Computed values

[HISS] CdAlBiTe (Cm, No. 8): volume = 33 Å³ per atom
[r2SCAN-L] BaPd2Ga (Pmmn), neutral Ba interstitial, 32-atom cell, from the pure elements (remark: doubtful: it includes the strain energy of another functional's geometry): formation energy = 2.1 eV